Crystal; System; Theory; Remark; d(F–Al) [Å]; Hydrogen-bond distance to the H of the donor Br–H group [Å]
(0001)-oriented AlN with three-quarters of a monolayer of fluorine atoms, referenced to the topmost aluminum layer; "surface F atom (bonded to Al; accepting an H bond from Br; 0.1 Å below the adsorbate-free surface's top heavy atom) beside intact adsorbed HBr, coverage 1.00 × 10¹⁴ cm⁻²"; r2SCAN+rVV10; "the slab has an unscreened polarization field; at best metastable, as a reacted form is lower; a bond of the surface opens"; 1.71; 1.54